Calculated properties

Q: What does HSE06 give for a substitutional chromium impurity at the zirconium site in monoclinic ZrO2 (P2_1/c, #14) (charge -1, spin 3/2, about C1 symmetry, nucleus: Zr with 7 O at 2.05 to 2.27 Å, 3.12 Å from the atom with the most spin) (remark: hardly checked against measurements for such a metal; the isotropic part is numerically unsure by about 3 MHz; the isotropic part lacks core polarization)?
A: The isotropic component of the ⁹¹Zr hyperfine tensor is -3.91 MHz.

Task: estimate the PBEsol on HSE06 geometries result for a substitutional aluminum impurity at the silicon site in zircon-type ZrSiO4 (charge 0, spin 1/2, about Cs symmetry, nucleus: Zr with 8 O at 2.07 to 2.30 Å, 2.22 Å from the atom with the most spin) (remark: a lower, rearranged state exists; the isotropic part is numerically unsure by about 3 MHz; the isotropic part lacks core polarization).
Answer: isotropic component of the ⁹¹Zr hyperfine tensor 4.97 MHz

Task: estimate the HSE06 result for a native oxygen interstitial next to a substitutional zirconium impurity at the hafnium site in baddeleyite-type HfO2 (charge -1, spin 1/2, about C1 symmetry, nucleus: Zr with 8 O at 2.06 to 2.38 Å, part of the defect, 2.35 Å from the atom with the most spin) (remark: this charge is never the stable one; the isotropic part is numerically unsure by about 3 MHz; the isotropic part lacks core polarization).
Answer: isotropic component of the ⁹¹Zr hyperfine tensor 4.16 MHz

Task: estimate the r2SCAN on HSE06 geometries result for a substitutional aluminum impurity at the hafnium site next to a substitutional aluminum impurity at the hafnium site in ordered Hf0.5Zr0.5O2 (Pc, #7) (polar orthorhombic phase, Hf and Zr in alternate (001) planes, charge -1, spin 1/2, about C1 symmetry, nucleus: Zr with 7 O at 2.05 to 2.35 Å, 3.52 Å from the atom with the most spin) (remark: this charge is never the stable one; the isotropic part is numerically unsure by about 3 MHz; the isotropic part lacks core polarization; in a test radical the isotropic part was over 25% off the all-electron value).
Answer: isotropic component of the ⁹¹Zr hyperfine tensor 3.26 MHz